SCAN predicts that titanium dioxide (TiO2) (space group C2/c, No. 15) has a heat of formation of -3.24 eV per atom. Experimentally, TiO2 (tetragonal (γ)) has a formation enthalpy of -944 kJ/mol (298 K). r2SCAN gives AgGeF3 (space group Pa-3, No. 205) a heat of formation of -1.88 eV per atom. r2SCAN predicts that BaRh2O4 (space group Fd-3m) has a heat of formation of -1.49 eV per atom. r2SCAN gives BaPdSc2O6 (space group C2/m) a heat of formation of -2.68 eV per atom. HSEsol predicts that LiGaSiSe4 (space group Pc) has a heat of formation of -0.80 eV per atom. r2SCAN+U predicts that V3SiO6 (space group I4_1/amd, No. 141) has a heat of formation of -2.53 eV per atom. r2SCAN gives Co6B (space group P2/c, No. 13) a heat of formation of -0.04 eV per atom. r2SCAN gives Y2CrO6 (space group C2/c, No. 15) a heat of formation of -3.01 eV per atom. r2SCAN gives Sr12Co5FeGa6As6O18 (space group C222) a heat of formation of -2.05 eV per atom. r2SCAN+U gives Li2CrVO4 (space group P4122) a heat of formation of -2.44 eV per atom. r2SCAN predicts that NbVAs2 (space group P2_1/m, No. 11) has a heat of formation of -0.69 eV per atom. r2SCAN predicts that MnFeCo (space group Cmcm, No. 63) has a heat of formation of -0.07 eV per atom.